| Formula | System | Theory | Remark | Vacuum level shift relative to the unmodified surface, referenced to the electrostatic potential deep in the slab [eV] |
|---|---|---|---|---|
| F-substituted a-InGaZnO4 (initially bare, 1.7 O nm⁻² replaced, 2 F for each) | surface area of 1.16 nm² per cell | HSE06//r²SCAN+rVV10 | one patch of a glass that a learned potential made | 0.15 |